Calculated properties

| crystal | symmetry | case | functional | remark | result |
|---|---|---|---|---|---|
| AlSb | #216 | extrinsic Frank partial, b = 1/3⟨111⟩, line direction ⟨110⟩, stacking fault on (111), lowest-energy core structure found, dislocation dipole array with core separation 23 Å | r2SCAN | not checked against measurements | shortest Al-Sb bond (at the Sb core) 2.61 Å; longest Al-Sb bond (at the Sb core) 2.84 Å; shortest Sb-Sb bond (at the Sb core) 2.82 Å; longest Sb-Sb bond (at the Sb core) 2.90 Å |
| complex formation step Zn(HO$_2$)$_2$(H$_2$O)$_3$ + HO$_2$⁻ ⇄ Zn(HO$_2$)$_3$(H$_2$O)$_2$⁻ + H$_2$O in aqueous medium | - | ligand, in any protonation state: peroxide | LC-ωPBE-D3(BJ)/SMD//B3LYP-D4 with no outer waters | the same calculation in ωB97M-V/SMD missed its lab check; the method's mean absolute error on like measurements is 8.8 log units | log10 of the binding constant at 25 °C 7.4 |
| slab model of the monoclinic ZrO$_2$ (011) surface (P21/c, free-standing, 7 cation layers) | - | clean slab | r²SCAN+rVV10 | this method missed its lab check | change from the bulk in the spacing between cation layers 1 and 2 (counted from the face with the higher vacuum level) -4.8 %; change from the bulk in the spacing between cation layers 2 and 3 (counted from the face with the higher vacuum level) 1.2 %; change from the bulk in the spacing between cation layers 3 and 4 (counted from the face with the higher vacuum level) 0.6 %; change from the bulk in the spacing between cation layers 4 and 5 (counted from the face with the higher vacuum level) -2.4 %; change from the bulk in the spacing between cation layers 5 and 6 (counted from the face with the higher vacuum level) 5.8 %; change from the bulk in the spacing between cation layers 6 and 7 (counted from the face with the higher vacuum level) -17.0 % |
| free-standing 1T-HfSe$_2$ monolayer with Nb at the Hf site | - | - | r²SCAN+rVV10 + spin-orbit coupling | such values missed their lab check | transition level above valence band (+1/0) 0.08 eV; transition level below conduction band (+1/0) 0.70 eV; transition level relative to the vacuum level (+1/0) -5.63 eV; transition level above valence band (0/-1) 0.55 eV; transition level below conduction band (0/-1) 0.23 eV; transition level relative to the vacuum level (0/-1) -5.16 eV |
| In-Ga-Zn oxide (amorphous, 1:1:2 metal atomic ratio) | - | In atom (bonded to 5 O; 3.33 Å from the defect) at interstitial H (charge -1; as a hydroxyl; nearest metals In at 2.5 Å, In at 2.6 Å, Zn at 2.6 Å, Zn at 2.8 Å and In at 2.9 Å) | r2SCAN | not checked against measurements; a learned potential made the glass; metals trap two of the electrons, and in HSE06 such forms are almost never as stable as charge +1; without the cell's charged background, about 0.2 eV higher per unit of positive charge; with the core hole its sign may differ | initial-state In 1s binding-energy shift (relative to its element's mean in the defect-free film) -0.34 eV; initial-state In 1s binding-energy shift (relative to the same atom without the defect) 0.00 eV |
| clean TiN(100) | - | bis(cyclopentadienyl)ruthenium adsorbed on a full inhibitor layer of butylphosphonic acid (bound by BuPO3H2 → PC4H10O3* + ½ H2; 5.6 per nm²), 1.78 nm² surface unit cell | transition-state theory on optB88-vdW//r²SCAN+rVV10 | not checked against measurements; its electronic state is in doubt; with estimated vibrations | log10 of the rate constant of molecular desorption in s⁻¹ (150 °C) 10.8; log10 of the rate constant of molecular desorption in s⁻¹ (250 °C) 11.9; log10 of the rate constant of molecular desorption in s⁻¹ (350 °C) 12.6 |
| ordered Hf$_{0.5}$Zr$_{0.5}$O$_2$ | #7 | F$_{O}$–H$_{i}$, polar orthorhombic phase, Hf and Zr in alternate (001) planes, charge +1, spin 1/2, on the O site with 1 Hf and 2 Zr at a mean 2.11 Å, about C1 symmetry, nucleus: Hf with 7 O at 2.05 to 2.24 Å, 3.4 Å from the atom with the most spin | HSE06 | hardly checked against measurements for such a metal; this charge is never the stable one; the isotropic part lacks core polarization | principal ¹⁷⁷Hf hyperfine value (smallest in size) 24.9 MHz; principal ¹⁷⁷Hf hyperfine value (middle in size) 27.1 MHz; principal ¹⁷⁷Hf hyperfine value (largest in size) 27.6 MHz |
| first transition state in the aqueous cleavage of the In-O bond of In(OH)2(H2O)-OIn(OH)2(H2O) (a cluster model of In2O3) by NH2OH (by its O) | - | 3 further explicit waters, etchant at 1 mol/L, a path on which the metal first binds the new group; at this point: In-O forms | ωB97M-V/SMD//B3LYP-D4 | - | In-O Wiberg bond order (bond to the leaving group) 0.41; intrinsic atomic orbital charge on the central In 1.62 e; intrinsic atomic orbital charge on the leaving O -0.88 e; In-O Wiberg bond order (forming bond) 0.08 |